{"formula": "aqueous conversion of [MoO2(C3H3O4)2(H2O)] (distorted octahedral, singlet, ligand bound by 3 carboxyl O, protonated at carboxyl O ×2) to [MoO2(C3H3O4)2] (octahedral, singlet, ligand bound by 4 carboxyl O, protonated at carboxyl O ×2)", "case": "balanced by liquid water; ligand, in any protonation state: malonate", "xc": "ωB97M-V/SMD//B3LYP-D4 with no outer waters", "remark": "not checked against measurements", "standard Gibbs energy change at 25 °C [kJ/mol]": -4.8}